First-principles data

PBEsol on HSE06 geometries gives F_O-F_O in low quartz (silica) (charge +1, spin 1/2, about C1 symmetry) (remark: this charge is never the stable one) a N↑ − N↓ summed over all F atoms of 0.11 electrons, a N↑ − N↓ summed over all O atoms of 0.29 electrons and a N↑ − N↓ summed over all Si atoms of 0.60 electrons.